Simulation summary

Within DFT (r2SCAN), an O atom (bonded to 2 In and 1 Ga at 1.86 to 2.11 Å) in amorphous In-Ga-O with In:Ga = 2:1 (pristine, quenched model 6) (remark: such values missed their lab check; a learned potential made the glass) is found to have a quadrupole coupling C_Q of ¹⁷O of 4.69 MHz and a field-gradient asymmetry η of 0.57.
the reaction Ni(tmeda)Cl2(g) + CH3CH(CH3)OH(g) → Ni(s) + tmeda(g) + CH3C(CH3)O(g) + 2 HCl(g) (tmeda: tetramethylethylenediamine) was studied in optB88-vdW//rev-vdW-DF2 (remark: this method missed its lab check, putting depositions too far uphill), where its electronic reaction energy equals 1.53 eV, its reaction free energy with each gas at 1 bar (200 °C) equals -0.41 eV, its reaction free energy with each gas at 1 bar (300 °C) equals -0.74 eV and its reaction free energy with each gas at 1 bar (400 °C) equals -1.07 eV.
Within rev-vdW-DF2, an ordered monolayer of the amine C10H6F17N (R-NH2 → RNH2*, R = 1H,1H,2H,2H-perfluorodecyl) on bare hexagonal La2O3(0001) (2.99 molecules per nm², 2 per cell) (remark: this kind of calculation missed its lab check) is found to have a monolayer thickness (from the uncoated surface's top atom to the molecules', not counting H) of 12.2 Å.
Within HSE06 on r2SCAN geometries, an O atom (bonded to 1 In and 2 Ga at 1.84 to 2.13 Å) in amorphous phase of In-Ga-Zn-O with 1:4:1 cation stoichiometry (pristine, quenched model 6) (remark: such values missed their lab check; a learned potential made the glass) is found to have a quadrupole coupling C_Q of ¹⁷O of 5.85 MHz.